Calculated properties

tetragonal AgCu2TaSe4 in P-42m by r²SCAN => E_form -0.57 eV per atom
cubic ScRhTe in F-43m by r2SCAN+rVV10 => E_form -1.19 eV per atom
hexagonal BF3 in P63/m by HSE06+D3 => E_form -2.93 eV per atom
monoclinic BaCaFeN2 in C2/m by r²SCAN => E_form -0.76 eV per atom
TlSbO2 in Pbcm by r²SCAN => E_form -1.20 eV per atom
tetragonal CaCu2O2 in I41/amd by r2SCAN+U => E_form -1.63 eV per atom
trigonal NaLaAl4Si4 in P-3m1 by r²SCAN => E_form -0.26 eV per atom
cubic CaMgAu4 in F-43m by r²SCAN => E_form -0.49 eV per atom
monoclinic Si3P4 in C2/m by HSE => E_form -0.11 eV per atom
rhombohedral BiGeTe3 in R-3 by r²SCAN => E_form -0.20 eV per atom
orthorhombic Lu3BS6 in Cmc21 by r2SCAN+D3 => E_form -1.83 eV per atom
orthorhombic Lu2PtC in Cmcm by r2SCAN+rVV10 => E_form -0.83 eV per atom